formula & case & functional & residual Al vacancy count & residual O vacancy count & residual misplaced atom count (interstitial, shifted or anti-site) & number of replacement atoms (excluding antisites) & distance between the initial and final positions of the primary knock-on atom (PKA) [angstrom] \\
\hline
Al2O3 & recoiling Al atom, corundum structure, bonded to 6 O, 190-atom cell at 0 K, kicked along [1 -0.12 -0.88 -0.05], 38° from pointing at a bonded neighbour, on a line that passes 0.8 Å from the Al atom 2.7 Å ahead, one trajectory after a recoil of 81 eV & r2SCAN molecular dynamics & 0.00 & 1 & 2 & 0.00 & 0.0 \\